According to r2SCAN+rVV10, initially bare Ag(111), after adsorbing 10.4 N per nm² (0.86 nm² cell) (remark: a rebuilt layer, which a real surface needn't reach; from a provisional projection) has a mean ICOHP per N–Ag bond for added N coordinated to 6 Ag and lying more than 0.6 Å below at least one of them of -2.11 eV and an average N-Ag bond order (ICOBI) for added N bonded to 6 Ag (at least one of them more than 0.6 Å above the N) of 0.29.